BaZn2O3 (space group No. 65)
functional: PET-OMat-S (machine-learned potential)
cell volume per atom: 16.5 Å^3/atom

Ba2SrO3 (space group No. 71), Immm-type ordering
functional: DFT-PBEsol
cell volume per atom: 19.4 Å^3/atom